Simulation summary

amorphous In-Ga-Zn-O (In:Ga:Zn = 1:3:2), O atom (bonded to 1 In and 2 Ga; 2.94 Å from the defect) (the lower in shift of 2 such) at interstitial H (charge -1; as H on metal; nearest metals Ga at 1.8 Å, In at 1.9 Å, Ga at 3.1 Å, Ga at 3.3 Å and Ga at 3.3 Å) by DFT-r2SCAN (remark: not checked against measurements; a learned potential made the glass; usually not the lowest form at this charge; includes a lasting rearrangement of the glass; without the cell's charged background, about 0.2 eV higher per unit of positive charge; with the core hole its sign may differ) → O 1s XPS binding energy shift (initial-state approximation) referenced to the mean of all O sites in the defect-free film 0.09 eV, initial-state oxygen 1s core-electron binding energy minus that of the same atom without the defect 0.04 eV
amorphous ternary oxide containing indium and gallium in a mole ratio of 1 to 2, O atom (bonded to 1 In and 2 Ga; 2.75 Å from the defect) at an O vacancy (charge 0; the missing O was bonded to 1 In and 2 Ga; nearest metals Ga at 1.5 Å, In at 1.5 Å, Ga at 2.5 Å, Ga at 3.3 Å and In at 3.4 Å) by DFT-r2SCAN (remark: not checked against measurements; a learned potential made the glass; with the core hole its sign may differ) → O 1s XPS binding energy shift (initial-state approximation) referenced to the mean of all O sites in the defect-free film -0.30 eV, initial-state oxygen 1s core-electron binding energy minus that of the same atom without the defect -0.23 eV
amorphous ternary oxide containing gallium and zinc in a mole ratio of 2 to 1, O atom (bonded to 2 Ga and 2 Zn; 3.64 Å from the defect) at interstitial H (charge -1; as a hydroxyl; nearest metals Ga at 2.5 Å, Zn at 2.5 Å, Ga at 2.5 Å, Ga at 2.7 Å and Ga at 2.8 Å) by DFT-r2SCAN (remark: not checked against measurements; a learned potential made the glass; metals trap two of the electrons; without the cell's charged background, about 0.2 eV higher per unit of positive charge; with the core hole its sign may differ) → O 1s XPS binding energy shift (initial-state approximation) referenced to the mean of all O sites in the defect-free film 0.56 eV, initial-state oxygen 1s core-electron binding energy minus that of the same atom without the defect -0.09 eV
amorphous ternary oxide containing indium and zinc in a mole ratio of 2 to 1, O atom (bonded to 3 In; 2.78 Å from the defect) at an O vacancy holding one H (charge +1; as H on metal; the missing O was bonded to 3 In and 1 Zn; nearest metals In at 1.9 Å, In at 2.3 Å, In at 2.3 Å, Zn at 2.7 Å and In at 3.3 Å) by DFT-r2SCAN (remark: not checked against measurements; a learned potential made the glass; without the cell's charged background, about 0.2 eV higher per unit of positive charge; with the core hole its sign may differ) → O 1s XPS binding energy shift (initial-state approximation) referenced to the mean of all O sites in the defect-free film -0.13 eV, initial-state oxygen 1s core-electron binding energy minus that of the same atom without the defect -0.03 eV
amorphous In-Zn oxide (In:Zn = 5:1), O atom (bonded to 4 In; to 3 In without the defect; 2.53 Å from the defect) at an O vacancy with one H 4.1 Å away (charge +1; as H on metal; the missing O was bonded to 4 In; the metals nearest to the vacant site are In at 2.2 Å, In at 2.3 Å, In at 2.5 Å, In at 2.7 Å and Zn at 2.9 Å) by DFT-r2SCAN (remark: not checked against measurements; a learned potential made the glass; without the cell's charged background, about 0.2 eV higher per unit of positive charge; with the core hole its sign may differ) → O 1s XPS binding energy shift (initial-state approximation) referenced to the mean of all O sites in the defect-free film -0.23 eV, initial-state oxygen 1s core-electron binding energy minus that of the same atom without the defect -0.24 eV
amorphous In-Ga-Zn-O (In:Ga:Zn = 2:3:1), O atom (bonded to 2 In and 1 Ga; 2.99 Å from the defect) at an O vacancy with one H 2.5 Å away (charge -1; as H on metal; the missing O was bonded to 2 In, 1 Ga and 1 Zn; the metals nearest to the vacant site are In at 1.6 Å, Ga at 1.7 Å, Zn at 2.3 Å, In at 2.6 Å and In at 3.5 Å) by DFT-r2SCAN (remark: not checked against measurements; a learned potential made the glass; metals trap two of the electrons, and in HSE06 such forms are almost never as stable as charge +1; without the cell's charged background, about 0.2 eV higher per unit of positive charge; with the core hole its sign may differ) → O 1s XPS binding energy shift (initial-state approximation) referenced to the mean of all O sites in the defect-free film 0.08 eV, initial-state oxygen 1s core-electron binding energy minus that of the same atom without the defect -0.02 eV
amorphous In-Ga-Zn-O (In:Ga:Zn = 2:1:1), O atom (bonded to 4 In; 2.70 Å from the defect) at an O vacancy holding two H (charge +2; as one H on metal and a hydroxyl; the missing O was bonded to 1 In, 2 Ga and 1 Zn; nearest metals Ga at 1.7 Å, Zn at 2.0 Å, In at 2.2 Å, Ga at 2.9 Å and In at 3.8 Å) by DFT-r2SCAN (remark: not checked against measurements; a learned potential made the glass; without the cell's charged background, about 0.2 eV higher per unit of positive charge; with the core hole its sign may differ) → O 1s XPS binding energy shift (initial-state approximation) referenced to the mean of all O sites in the defect-free film -0.32 eV, initial-state oxygen 1s core-electron binding energy minus that of the same atom without the defect -0.17 eV
amorphous In-Ga-Zn oxide (In:Ga:Zn = 3:1:2), O atom (bonded to 2 In and 1 Ga; 3.34 Å from the defect) at an O vacancy holding one H (charge -1; as H on metal; the missing O was bonded to 1 In and 2 Zn; nearest metals Zn at 1.8 Å, In at 1.9 Å, Zn at 1.9 Å, In at 3.1 Å and Ga at 3.5 Å) by DFT-r2SCAN (remark: not checked against measurements; a learned potential made the glass; it may ionize in a larger cell; metals trap two of the electrons, and in HSE06 such forms are almost never as stable as charge +1; without the cell's charged background, about 0.2 eV higher per unit of positive charge; with the core hole its sign may differ) → O 1s XPS binding energy shift (initial-state approximation) referenced to the mean of all O sites in the defect-free film 0.07 eV, initial-state oxygen 1s core-electron binding energy minus that of the same atom without the defect -0.04 eV
amorphous In-Ga-Zn-O (In:Ga:Zn = 1:2:1), O atom (neighbours Ga at 1.82 Å (which has 4 O), Ga at 1.86 Å (4 O), In at 2.18 Å (5 O)), quenched, defect-free, sample ID 5 by DFT-r2SCAN (remark: not checked against measurements; a learned potential made the glass) → O 1s XPS binding energy shift (initial-state approximation) referenced to the mean of all O sites in the defect-free film 0.48 eV
amorphous ternary oxide containing gallium and zinc in a mole ratio of 1 to 2, O atom (bonded to 4 Zn; 2.84 Å from the defect) at an O vacancy (charge +2; the missing O was bonded to 2 Ga and 2 Zn; nearest metals Zn at 2.1 Å, Ga at 2.5 Å, Ga at 2.6 Å, Ga at 2.6 Å and Zn at 2.7 Å) by DFT-r2SCAN (remark: not checked against measurements; a learned potential made the glass; without the cell's charged background, about 0.2 eV higher per unit of positive charge; with the core hole its sign may differ) → O 1s XPS binding energy shift (initial-state approximation) referenced to the mean of all O sites in the defect-free film -0.06 eV, initial-state oxygen 1s core-electron binding energy minus that of the same atom without the defect -0.19 eV
amorphous ternary oxide containing indium and zinc in a mole ratio of 1 to 3, O atom (bonded to 4 Zn; 2.34 Å from the defect) at an O vacancy holding two H (charge +2; as one H on metal and a hydroxyl; the missing O was bonded to 1 In and 3 Zn; nearest metals In at 1.9 Å, Zn at 2.2 Å, Zn at 2.2 Å, Zn at 2.3 Å and In at 3.3 Å) by DFT-r2SCAN (remark: not checked against measurements; a learned potential made the glass; without the cell's charged background, about 0.2 eV higher per unit of positive charge; with the core hole its sign may differ) → O 1s XPS binding energy shift (initial-state approximation) referenced to the mean of all O sites in the defect-free film 0.31 eV, initial-state oxygen 1s core-electron binding energy minus that of the same atom without the defect 0.22 eV
amorphous ternary oxide containing indium and gallium in a mole ratio of 1 to 1, O atom (bonded to 1 In and 2 Ga; 3.54 Å from the defect) at an O vacancy holding one H (charge -1; as H on metal; the missing O was bonded to 1 In and 3 Ga; nearest metals In at 1.5 Å, Ga at 1.7 Å, Ga at 2.1 Å, Ga at 2.7 Å and Ga at 3.0 Å) by DFT-r2SCAN (remark: not checked against measurements; a learned potential made the glass; metals trap two of the electrons, and in HSE06 such forms are almost never as stable as charge +1; includes a lasting rearrangement of the glass; without the cell's charged background, about 0.2 eV higher per unit of positive charge; with the core hole its sign may differ) → O 1s XPS binding energy shift (initial-state approximation) referenced to the mean of all O sites in the defect-free film -0.33 eV, initial-state oxygen 1s core-electron binding energy minus that of the same atom without the defect -0.29 eV